Computed values

Sr₂Rh₂Sn₃ (C2/m) | DFT (r2SCAN) | states at Fermi level with spin-orbit coupling: 0.47 per eV per atom
V₃RuIr₆ (P2₁/m) | DFT (r2SCAN) | plasma frequency: 3.13 eV | rms Fermi velocity: 3.07 ×10⁵ m/s | resistivity times mean free path: 17.5 ×10⁻¹⁶ Ω m² | lowest plasma frequency: 2.83 eV | highest plasma frequency: 3.66 eV | resistivity times mean free path along best axis: 13.3 ×10⁻¹⁶ Ω m²
Ag₂MnSnTe₄ (Pmn2₁) | hybrid DFT (HSE06) | calculated band gap: 0.96 eV
Hf₂ZrNbO (P4/mmm) | DFT (r2SCAN) | resistivity times mean free path along worst axis: 12.9 ×10⁻¹⁶ Ω m²
Sn₃PS₄F₃ (R3) | DFT (r2SCAN) | distance to the next valence band: 0.11 eV
PdPt₂Au₈ (C2/m) | DFT (r2SCAN) | interband ε2 (0.5 eV): 106 | interband ε2 (0.75 eV): 30 | interband ε2 (1 eV): 22 | interband ε2 (1.25 eV): 22 | interband ε2 (1.5 eV): 20 | interband ε2 (2 eV): 17
Zr₅Ti₅Sn₆ (Amm2) | DFT (r2SCAN) | mean Bader charge (Zr): 1.04 e | mean Bader charge (Ti): 1.00 e | mean Bader charge (Sn): -1.69 e
KCmGeSe₄ (P2₁) | r2SCAN+rVV10 | volume: 28.6 Å³/atom
RhO(OH) (Pmn21) | DFT (r2SCAN) | nearest neighbours (O–H): 1.05 Å | nearest neighbours (Rh–O): 2.02 Å
CeAgAsO (P4/nmm) | DFT (r2SCAN) | interband ε2 (3 eV): 3.0 | interband ε2 (5 eV): 7.7
LaMnNiGe₂ (I4̄m2) | DFT (r2SCAN) | formation energy: -0.67 eV/atom
TmPtGe₂ (Immm) | DFT (r2SCAN) | plasma frequency: 3.40 eV | rms Fermi velocity: 5.64 ×10⁵ m/s | resistivity times mean free path: 26.3 ×10⁻¹⁶ Ω m² | lowest plasma frequency: 2.34 eV | highest plasma frequency: 4.26 eV | resistivity times mean free path along best axis: 18.3 ×10⁻¹⁶ Ω m²
Cs₃CuCd₂F₉ (C2/m) | r2SCAN+U | electrons per atom (filled shells, F 2p): 5.8 | band centre from the valence band top (filled shells, F 2p): -2.18 eV
C₁₃H₉ClN₂O₂S (P1̄) | r2SCAN+rVV10 | volume: 10.5 Å³/atom
ScPtGa₅ (P4/mmm) | DFT (r2SCAN) | plasma frequency: 5.97 eV | rms Fermi velocity: 8.78 ×10⁵ m/s | resistivity times mean free path: 12.5 ×10⁻¹⁶ Ω m² | lowest plasma frequency: 4.06 eV | highest plasma frequency: 6.73 eV | resistivity times mean free path along best axis: 10.0 ×10⁻¹⁶ Ω m²
LiAgTc₂O₈ (P3̄m1) | r2SCAN shifted to the HSE06 gap | refractive index at 589 nm (across c): 2.24 | refractive index at 589 nm (along c): 2.09
Y₄MgAg₂Au (R3̄m) | DFT (r2SCAN) | formation energy: -0.42 eV/atom
CeRhSn (P-62m) | DFT (r2SCAN) | density: 9.13 g/cm³
ScNiSn (P-62m) | DFT (r2SCAN) | electrons per atom (filled shells, Sn 5p): 3.1 | band centre from the Fermi level (filled shells, Sn 5p): -3.36 eV
CaZn10Al2 (Fmmm) | DFT (r2SCAN) | absorption of a small sphere in water (400 to 700 nm): 7.0 μm²/μm³ | absorption of a small sphere in water (700 to 1350 nm): 2.3 μm²/μm³
Na₂BiCrSe₄ (P2/m) | DFT (r2SCAN) | field gradient Vzz (Bi): 3.11 ×10²¹ V/m² | field gradient's asymmetry (Bi): 0.04 | quadrupole coupling size (Bi): 31.8 MHz | highest NQR line (Bi): 5.30 MHz | field gradient Vzz (Cr): -0.77 ×10²¹ V/m² | field gradient's asymmetry (Cr): 0.95
C₁₃H₉NO₃ (P1̄) | hybrid DFT (HSE06) | calculated least direct gap: 3.22 eV | calculated band gap with spin-orbit coupling: 3.22 eV
Ba₂In₅P₅ (Pnma) | r2SCAN+rVV10 | bulk over shear modulus: 1.63 | longitudinal sound speed: 4.27 km/s | transverse sound speed: 2.48 km/s | mean sound speed: 2.76 km/s | Debye temperature: 276 K | minimum lattice thermal conductivity: 0.58 W/(m K)
Pt₅Sn (R32) | DFT (r2SCAN) | mean Bader basin volume (Pt): 16.5 Å³ | mean Bader basin volume (Sn): 13.4 Å³